Simulation summary

| Formula | Space group | System | Functional | Theoretical E_g [eV] |
|---|---|---|---|---|
| hexagonal Pt5 Sn1 | P-62m, no. 189 | - | r2SCAN+D3(BJ) | 0.00 |
| tetragonal Cu8 Ni1 Pt1 | P4/m, no. 83 | +1.6% biaxial strain in (001), no Poisson relaxation | hybrid DFT (HSE06) | 0.00 |